DFT results

According to RPBE//rev-vdW-DF2, HN(CH3)2 on the Ni/Si-terminated (111) surface of NiSi (remark: the same calculation in rev-vdW-DF2 missed its lab check on binding energies) has a harmonic free energy of adsorption at 10 Pa (200 °C) of 0.61 eV, a harmonic free energy of adsorption at 10 Pa (300 °C) of 0.87 eV and a harmonic free energy of adsorption at 10 Pa (400 °C) of 1.12 eV.
At the RPBE//rev-vdW-DF2 level, CH3 on the Al/Co-terminated (110) surface of CoAl (remark: the same calculation in rev-vdW-DF2 missed its lab check on binding energies) shows a harmonic free energy of adsorption at 10 Pa (200 °C) of -0.47 eV, a harmonic free energy of adsorption at 10 Pa (300 °C) of -0.22 eV and a harmonic free energy of adsorption at 10 Pa (400 °C) of 0.02 eV.
According to r2SCAN+rVV10//rev-vdW-DF2, CH3CH(CH3)CH3 adsorbed on Al-terminated Al3Ti(110) (remark: the same calculation in rev-vdW-DF2 missed its lab check on binding energies) has a harmonic free energy of adsorption at 10 Pa (200 °C) of 0.76 eV, a harmonic free energy of adsorption at 10 Pa (300 °C) of 0.98 eV and a harmonic free energy of adsorption at 10 Pa (400 °C) of 1.19 eV.
According to r2SCAN+rVV10//rev-vdW-DF2, cyclo-CH(CH2CH3)CH2CH2CH2CH2 adsorbed on Ru(0001) (remark: the same calculation in rev-vdW-DF2 missed its lab check on binding energies) has a harmonic free energy of adsorption at 10 Pa (200 °C) of 0.14 eV, a harmonic free energy of adsorption at 10 Pa (300 °C) of 0.40 eV and a harmonic free energy of adsorption at 10 Pa (400 °C) of 0.66 eV.
At the r2SCAN+rVV10//rev-vdW-DF2 level, Al(CH3CH(CH2)CH3)2(CH2CHCH2) adsorbed on Al/Ir-terminated IrAl(110) (remark: the same calculation in rev-vdW-DF2 missed its lab check on binding energies; a pose with a barely broken bond is lower; some starts fell apart, so it may be short-lived) shows a harmonic free energy of adsorption at 10 Pa (200 °C) of -1.74 eV, a harmonic free energy of adsorption at 10 Pa (300 °C) of -1.40 eV and a harmonic free energy of adsorption at 10 Pa (400 °C) of -1.07 eV.
According to rev-vdW-DF2, CpH adsorbed on Si-terminated TiSi(210) (axes b < c < a) (remark: this method missed its lab check on binding energies) has a harmonic free energy of adsorption at 10 Pa (200 °C) of 0.37 eV, a harmonic free energy of adsorption at 10 Pa (300 °C) of 0.64 eV and a harmonic free energy of adsorption at 10 Pa (400 °C) of 0.91 eV.
At the rev-vdW-DF2 level, N2 adsorbed on Mo(321) (remark: this method missed its lab check on binding energies) shows a harmonic free energy of adsorption at 10 Pa (200 °C) of -0.70 eV, a harmonic free energy of adsorption at 10 Pa (300 °C) of -0.45 eV and a harmonic free energy of adsorption at 10 Pa (400 °C) of -0.20 eV.
At the r2SCAN+rVV10//rev-vdW-DF2 level, SiCl4 on Ni-terminated δ-Ni2Si(100), axes b < a < c (remark: the same calculation in rev-vdW-DF2 missed its lab check on binding energies) shows a harmonic free energy of adsorption at 10 Pa (200 °C) of 0.09 eV, a harmonic free energy of adsorption at 10 Pa (300 °C) of 0.33 eV and a harmonic free energy of adsorption at 10 Pa (400 °C) of 0.57 eV.
According to optB88-vdW//rev-vdW-DF2, HCHO on the Co/Si-terminated (110) surface of CoSi2 (remark: the same calculation in rev-vdW-DF2 missed its lab check on binding energies) has a harmonic free energy of adsorption at 10 Pa (200 °C) of -0.71 eV, a harmonic free energy of adsorption at 10 Pa (300 °C) of -0.45 eV and a harmonic free energy of adsorption at 10 Pa (400 °C) of -0.20 eV.
At the optB88-vdW//rev-vdW-DF2 level, CH3NH2 on the N/Ti-terminated (100) surface of TiN (remark: the same calculation in rev-vdW-DF2 missed its lab check on binding energies) shows a harmonic free energy of adsorption at 10 Pa (200 °C) of 0.18 eV, a harmonic free energy of adsorption at 10 Pa (300 °C) of 0.42 eV and a harmonic free energy of adsorption at 10 Pa (400 °C) of 0.66 eV.
At the RPBE//rev-vdW-DF2 level, MoF6 adsorbed on Si-terminated Mo3Si(110) (remark: the same calculation in rev-vdW-DF2 missed its lab check on binding energies) shows a harmonic free energy of adsorption at 10 Pa (200 °C) of -0.12 eV, a harmonic free energy of adsorption at 10 Pa (300 °C) of 0.11 eV and a harmonic free energy of adsorption at 10 Pa (400 °C) of 0.33 eV.
According to r2SCAN+rVV10//rev-vdW-DF2, H2O on the Al/Ni-terminated (110) surface of NiAl (remark: the same calculation in rev-vdW-DF2 missed its lab check on binding energies) has a harmonic free energy of adsorption at 10 Pa (200 °C) of 0.44 eV, a harmonic free energy of adsorption at 10 Pa (300 °C) of 0.65 eV and a harmonic free energy of adsorption at 10 Pa (400 °C) of 0.86 eV.
According to optB88-vdW//rev-vdW-DF2, Ni(EtCp)2 adsorbed on Si-terminated NiSi2(111) (remark: the same calculation in rev-vdW-DF2 missed its lab check on binding energies) has a harmonic free energy of adsorption at 10 Pa (200 °C) of -0.03 eV, a harmonic free energy of adsorption at 10 Pa (300 °C) of 0.29 eV and a harmonic free energy of adsorption at 10 Pa (400 °C) of 0.62 eV.
According to rev-vdW-DF2, H2 on Al-terminated θ-CuAl2(001) (remark: this method missed its lab check on binding energies) has a harmonic free energy of adsorption at 10 Pa (200 °C) of 0.62 eV, a harmonic free energy of adsorption at 10 Pa (300 °C) of 0.74 eV and a harmonic free energy of adsorption at 10 Pa (400 °C) of 0.87 eV.
According to rev-vdW-DF2, cyclo[CH2CH2CH2CHCH] adsorbed on Al/Sc-terminated Al3Sc(111) (remark: this method missed its lab check on binding energies) has a harmonic free energy of adsorption at 10 Pa (200 °C) of 0.48 eV, a harmonic free energy of adsorption at 10 Pa (300 °C) of 0.76 eV and a harmonic free energy of adsorption at 10 Pa (400 °C) of 1.03 eV.
At the r2SCAN+rVV10//rev-vdW-DF2 level, CH3CH(CH3)OH adsorbed on W(110) (remark: the same calculation in rev-vdW-DF2 missed its lab check on binding energies) shows a harmonic free energy of adsorption at 10 Pa (200 °C) of 0.02 eV, a harmonic free energy of adsorption at 10 Pa (300 °C) of 0.27 eV and a harmonic free energy of adsorption at 10 Pa (400 °C) of 0.51 eV.
At the r2SCAN+rVV10//rev-vdW-DF2 level, HN(CH3)2 adsorbed on Rh(111) (remark: the same calculation in rev-vdW-DF2 missed its lab check on binding energies; the slab's lower magnetic state isn't used) shows a harmonic free energy of adsorption at 10 Pa (200 °C) of -0.31 eV, a harmonic free energy of adsorption at 10 Pa (300 °C) of -0.05 eV and a harmonic free energy of adsorption at 10 Pa (400 °C) of 0.20 eV.
At the r2SCAN+rVV10//rev-vdW-DF2 level, SiCl3I adsorbed on Si-terminated tetragonal MoSi2(112) (remark: the same calculation in rev-vdW-DF2 missed its lab check on binding energies) shows a harmonic free energy of adsorption at 10 Pa (200 °C) of 0.75 eV, a harmonic free energy of adsorption at 10 Pa (300 °C) of 1.00 eV and a harmonic free energy of adsorption at 10 Pa (400 °C) of 1.25 eV.
According to optB88-vdW//rev-vdW-DF2, SiH3I adsorbed on the Si-terminated TaSi2(10-12) surface (remark: the same calculation in rev-vdW-DF2 missed its lab check on binding energies) has a harmonic free energy of adsorption at 10 Pa (200 °C) of 0.71 eV, a harmonic free energy of adsorption at 10 Pa (300 °C) of 0.93 eV and a harmonic free energy of adsorption at 10 Pa (400 °C) of 1.15 eV.
According to RPBE//rev-vdW-DF2, CH2CCH2 adsorbed on the N termination of epsilon-TaN(10-11) (remark: the same calculation in rev-vdW-DF2 missed its lab check on binding energies) has a harmonic free energy of adsorption at 10 Pa (200 °C) of -0.97 eV, a harmonic free energy of adsorption at 10 Pa (300 °C) of -0.69 eV and a harmonic free energy of adsorption at 10 Pa (400 °C) of -0.41 eV.
According to optB88-vdW//rev-vdW-DF2, AlCl3 adsorbed on Ir(111) (remark: the same calculation in rev-vdW-DF2 missed its lab check on binding energies) has a harmonic free energy of adsorption at 10 Pa (200 °C) of -0.76 eV, a harmonic free energy of adsorption at 10 Pa (300 °C) of -0.50 eV and a harmonic free energy of adsorption at 10 Pa (400 °C) of -0.25 eV.
At the rev-vdW-DF2 level, ZrCl4 adsorbed on Si-terminated ZrSi2(021) (axes c < a < b) (remark: this method missed its lab check on binding energies) shows a harmonic free energy of adsorption at 10 Pa (200 °C) of -0.26 eV, a harmonic free energy of adsorption at 10 Pa (300 °C) of 0.01 eV and a harmonic free energy of adsorption at 10 Pa (400 °C) of 0.28 eV.
According to rev-vdW-DF2, adsorbed SiBrI3 on Si-terminated C54-TiSi2(111) (remark: this method missed its lab check on binding energies) has a harmonic free energy of adsorption at 10 Pa (200 °C) of 0.61 eV, a harmonic free energy of adsorption at 10 Pa (300 °C) of 0.88 eV and a harmonic free energy of adsorption at 10 Pa (400 °C) of 1.14 eV.
At the rev-vdW-DF2 level, Ni(CH2CHCH2)Cp adsorbed on Ni(111) (remark: this method missed its lab check on binding energies) shows a harmonic free energy of adsorption at 10 Pa (200 °C) of 0.16 eV, a harmonic free energy of adsorption at 10 Pa (300 °C) of 0.42 eV and a harmonic free energy of adsorption at 10 Pa (400 °C) of 0.67 eV.
According to rev-vdW-DF2, AlH2Cp adsorbed on Al-terminated Al3Ta(110) (remark: this method missed its lab check on binding energies) has a harmonic free energy of adsorption at 10 Pa (200 °C) of -1.09 eV, a harmonic free energy of adsorption at 10 Pa (300 °C) of -0.81 eV and a harmonic free energy of adsorption at 10 Pa (400 °C) of -0.53 eV.
At the optB88-vdW//rev-vdW-DF2 level, cyclo[CH2CH2CH2CH2CHCH] adsorbed on Al-terminated γ-TiAl(110) (remark: the same calculation in rev-vdW-DF2 missed its lab check on binding energies) shows a harmonic free energy of adsorption at 10 Pa (200 °C) of 0.54 eV, a harmonic free energy of adsorption at 10 Pa (300 °C) of 0.78 eV and a harmonic free energy of adsorption at 10 Pa (400 °C) of 1.01 eV.
At the r2SCAN+rVV10//rev-vdW-DF2 level, AlCpCl2 adsorbed on Al-terminated RuAl(100) (remark: the same calculation in rev-vdW-DF2 missed its lab check on binding energies) shows a harmonic free energy of adsorption at 10 Pa (200 °C) of -1.05 eV, a harmonic free energy of adsorption at 10 Pa (300 °C) of -0.77 eV and a harmonic free energy of adsorption at 10 Pa (400 °C) of -0.50 eV.
According to r2SCAN+rVV10//rev-vdW-DF2, Si2H6 adsorbed on the Si-terminated NbSi2(10-12) surface (remark: the same calculation in rev-vdW-DF2 missed its lab check on binding energies; some starts fell apart, so it may be short-lived) has a harmonic free energy of adsorption at 10 Pa (200 °C) of 0.20 eV, a harmonic free energy of adsorption at 10 Pa (300 °C) of 0.45 eV and a harmonic free energy of adsorption at 10 Pa (400 °C) of 0.70 eV.
At the r2SCAN+rVV10//rev-vdW-DF2 level, cyclo[CH2CH2CH2CH2CH2CH2CH2CH2] adsorbed on Cu(111) (remark: the same calculation in rev-vdW-DF2 missed its lab check on binding energies) shows a harmonic free energy of adsorption at 10 Pa (200 °C) of 0.40 eV, a harmonic free energy of adsorption at 10 Pa (300 °C) of 0.64 eV and a harmonic free energy of adsorption at 10 Pa (400 °C) of 0.88 eV.
At the r2SCAN+rVV10//rev-vdW-DF2 level, AlClF2 on the Al/Rh-terminated (110) surface of RhAl (remark: the same calculation in rev-vdW-DF2 missed its lab check on binding energies; some starts fell apart, so it may be short-lived) shows a harmonic free energy of adsorption at 10 Pa (200 °C) of -0.99 eV, a harmonic free energy of adsorption at 10 Pa (300 °C) of -0.73 eV and a harmonic free energy of adsorption at 10 Pa (400 °C) of -0.47 eV.
At the optB88-vdW//rev-vdW-DF2 level, SiCl3N(C(CH3)(NCH3))(CH3) adsorbed on Si-terminated IrSi(011) (axes b < a < c) (remark: the same calculation in rev-vdW-DF2 missed its lab check on binding energies; a lower, chelated state may have been missed) shows a harmonic free energy of adsorption at 10 Pa (200 °C) of 0.06 eV, a harmonic free energy of adsorption at 10 Pa (300 °C) of 0.38 eV and a harmonic free energy of adsorption at 10 Pa (400 °C) of 0.69 eV.
At the r2SCAN+rVV10//rev-vdW-DF2 level, SiBr2Cl2 adsorbed on the Si-terminated (112) surface of tetragonal WSi2 (remark: the same calculation in rev-vdW-DF2 missed its lab check on binding energies) shows a harmonic free energy of adsorption at 10 Pa (200 °C) of 0.80 eV, a harmonic free energy of adsorption at 10 Pa (300 °C) of 1.06 eV and a harmonic free energy of adsorption at 10 Pa (400 °C) of 1.32 eV.